Calculated properties

[DFT-r2SCAN] calcium nickel indium antimonide Ca2Ni4InSb3 in P-4m2, neutral point defect V_Ca, supercell size: 30 atoms, reference: pure elements: E_f = 3.28 eV
[DFT-PBEsol] Sr11Ca in P4/mmm, neutral Sr interstitial, 24-atom cell, Sr-rich: E_f = 2.20 eV
[DFT-r2SCAN] sodium iron bismuth oxide NaFe2BiO6 in R3, neutral point defect V_Bi, supercell size: 40 atoms, reference: pure elements: E_f = 5.11 eV
[DFT-r2SCAN] TiMo3Ga2C2 in P3m1, neutral Ga vacancy (next to 6 Ga and 6 Mo), 32-atom cell, from the pure elements: E_f = 1.99 eV
[DFT-PBEsol] hcp hafnium, neutral point defect N_i, supercell size: 36 atoms, reference: pure elements: E_f = -4.34 eV
[HSE06+D3(BJ)] WTiMo2S8 in P3m1, neutral W-on-Mo antisite (site 2 of 2), 36-atom cell, from the pure elements (remark: doubtful: it includes the strain energy of another functional's geometry): E_f = 0.13 eV
[vdW-DF-cx] La3CuAl3Si2 in P31m, neutral Cu interstitial, 27-atom cell, from the pure elements (remark: doubtful: it includes the strain energy of another functional's geometry): E_f = 1.68 eV
[DFT-PBEsol] In2Al5Sb7 in Imm2, neutral Al vacancy (site 2 of 3), 28-atom cell, from the pure elements: E_f = 2.34 eV
[DFT-r2SCAN] Sc4Ru3In in P4/mmm, neutral Sc vacancy, 32-atom cell, from the pure elements: E_f = 3.47 eV
[DFT-HSE06] strontium cobalt silicide SrCoSi in P4/nmm, neutral point defect V_Sr, supercell size: 24 atoms, reference: pure elements (remark: doubtful: it includes the strain energy of another functional's geometry): E_f = 2.50 eV
[DFT-r2SCAN] La2ScPt3Si4 in P-4m2, neutral Pt-on-Si antisite (site 2 of 3), 30-atom cell, from the pure elements: E_f = 1.28 eV
[r2SCAN+D3(BJ)-ATM] ordered NaNbSe1.5S0.5 in P3m1, neutral point defect V_S, supercell size: 32 atoms, reference: pure elements: E_f = 4.69 eV
[DFT-HSE06] Pb2SnS2Se in Pm, neutral Se vacancy (next to 4 Pb and 2 Sn), 24-atom cell, from the pure elements (remark: doubtful: it includes the strain energy of another functional's geometry): E_f = 2.22 eV
[DFT-PBEsol] ordered Ga0.5Al0.5As0.75Sb0.25 in P3m1, neutral point defect V_As (next to 1 Al and 3 Ga), supercell size: 32 atoms, reference: pure elements (remark: doubtful): E_f = 2.76 eV
[SOGGA11] La2ZnO2 in I4/mmm, neutral O vacancy, 25-atom cell, from the pure elements (remark: doubtful: it includes the strain energy of another functional's geometry): E_f = 4.89 eV
[r2SCAN+SOC] calcium platinum zinc phosphide Ca2Pt7ZnP3 in I-4m2, neutral point defect V_P (4-fold site), supercell size: 26 atoms, reference: pure elements (remark: doubtful: it includes the strain energy of another functional's geometry): E_f = 3.09 eV